Simulation summary

RaAl$_{2}$S$_{4}$ (Cccm); DFT-HSE06; theoretical lowest direct bandgap 4.88 eV; theoretical E$_{gap}$ with SO coupling 4.82 eV; theoretical lowest direct energy gap with spin–orbit effects 4.82 eV
InGaZrBr6 (P-31c); r2SCAN+rVV10; E$_{form}$ -1.1 eV/atom
Ti$_{6}$CrFe$_{5}$ (Immm); DFT-r2SCAN; Drude plasma frequency 3.92 eV; rms electron group velocity at E$_{F}$ 3.74 ×10⁵ m/s; product of resistivity and mean free path 13.0 ×10⁻¹⁶ Ω m²; minimum plasma energy ħω_p 3.76 eV; plasma frequency along the direction where it is highest 4.08 eV; resistivity–mean free path product along the best axis 11.6 ×10⁻¹⁶ Ω m²
C$_{10}$H$_{12}$Cu$_{2}$N$_{10}$O$_{2}$ (P2$_{1}$/c); r2SCAN+rVV10; modulus of rigidity (G) 7.9 GPa; Young's modulus E 20.7 GPa; Poisson's ratio ν 0.30; calculated density 2.04 g/cc; bulk modulus B 15.9 GPa; universal anisotropy 3.0
AlSe (R-3m); r2SCAN+rVV10; electron DOS mass m$_{de}$ 1.1 m_0; N$_{c}$ at 300 K 2.7e+19 cm⁻³; energy of the next conduction band above the lowest one 1.15 eV; m$_{h}$ 0.54 m_0; m$_{dh}$* 1.4 m_0; 300 K effective density of valence-band states N$_{V}$ 4.1e+19 cm⁻³
SrMg$_{6}$Ge$_{2}$ (P4/mmm); DFT-r2SCAN; real part of the dielectric constant at a wavelength of 633 nm -5.2; imaginary part of the dielectric constant at a wavelength of 633 nm 32
Hf$_{2}$MoO$_{4}$(PO$_{4}$)$_{2}$ (Pbcn); DFT-r2SCAN; m$_{h}$* (∥ b) 10 m_0; a-axis hole mass m$_{h}$,a 10 m_0; hole effective mass along the c axis 25 m_0
LiTl$_{2}$SnI$_{5}$ (Cmc2$_{1}$); r2SCAN+rVV10; E$_{form}$ -0.8 eV/atom
Y2Si (P-62m); DFT-r2SCAN; E$_{form}$ -0.7 eV/atom
La2Rh4Ga3Al (P-4m2); DFT-r2SCAN; worst-axis resistivity scaling figure of merit ρ$_{0}$ × λ 28.5 ×10⁻¹⁶ Ω m²
Y$_{4}$BBr$_{6}$ (Pbam); r2SCAN+rVV10; shortest Y–B bond length 2.54 Å; shortest Y–Br bond length 2.87 Å
Mn$_{5}$SnO$_{12}$ (C2/m); r2SCAN+U+rVV10; magnitude of the Mn spin magnetic moment with spin-orbit coupling 2.74 Bohr magnetons; net spin magnetic moment including spin–orbit interaction 15.00 μB per formula unit
PaSiO$_{4}$F (C2/m); DFT-r2SCAN; shortest Si–O bond length 1.61 Å; shortest Pa–O bond length 2.10 Å; shortest Pa–F bond length 2.32 Å
Mg$_{3}$In$_{5}$ (I4/mmm); DFT-r2SCAN; g(E$_{F}$) 0.36 per eV per atom
TmCrO4 (I4122); r2SCAN+U (remark: 4f levels left out; 4f moments left out); linear pressure coefficient of E$_{g}$ 1.4 meV/GPa; theoretical band gap volume deformation potential -0.20 eV; theoretical derivative of the smallest direct gap with respect to ln V 0.15 eV; log-log slope of magnetic moment versus volume 0.40; bulk modulus B 148 GPa
La4Ni3Sb8 (P-4m2); r2SCAN+rVV10; g(E$_{F}$) 0.61 per eV per atom
Na$_{2}$PdIn$_{2}$O$_{6}$ (C2/m); r2SCAN shifted to the HSE06 gap; direct absorption onset at α = 1 μm⁻¹ 3.81 eV; theoretical absorption onset relative to the band gap 0.23 eV; direct absorption onset at α = 10 μm⁻¹ 4.06 eV; α at 589 nm (direct transitions only) 0.00 per μm; η$_{max}$ of an ideal 0.5 μm thick solar cell (direct transitions only) 0.3 %
V$_{4}$Au$_{2}$CN (P-3m1); DFT-r2SCAN; CIE 1976 lightness 83; colour parameter a* -3; CIELAB b* 7; C*$_{ab}$ 7
RbHo(SeO$_{4}$)$_{2}$ (P-3); DFT-r2SCAN; average QTAIM atomic volume of Rb 27.7 Å3; average QTAIM atomic volume of Ho 13.2 Å3; average QTAIM atomic volume of Se 8.5 Å3; average QTAIM atomic volume of O 18.3 Å3
Ca$_{2}$ZrSnN$_{4}$ (P2/m); DFT-r2SCAN; electron DOS mass m$_{de}$ 0.50 m_0; N$_{c}$ at 300 K 9e+18 cm⁻³; energy of the next conduction band above the lowest one 0.21 eV; m$_{h}$ 0.58 m_0; m$_{dh}$* 0.89 m_0; 300 K effective density of valence-band states N$_{V}$ 2.1e+19 cm⁻³
YNiGaAl$_{3}$ (Cmcm); DFT-r2SCAN; modulus of rigidity (G) 60.7 GPa; Young's modulus E 151 GPa; Poisson's ratio ν 0.24; calculated density 4.87 g/cc; bulk modulus B 97.0 GPa; universal anisotropy 0.33
CePaN$_{2}$Te (I4mm); DFT-r2SCAN; local magnetic moment on Ce 0.85 Bohr magnetons; local magnetic moment on Pa 0.05 Bohr magnetons
C$_{8}$H$_{2}$I$_{3}$NO$_{4}$Pb (P3$_{1}$); r2SCAN+rVV10; in-plane (ab) electron effective mass 0.80 m_0; electron effective mass along c 16 m_0
C11H8BrN3O (P-1); DFT-HSE06; theoretical lowest direct bandgap 3.42 eV; theoretical E$_{gap}$ with SO coupling 3.39 eV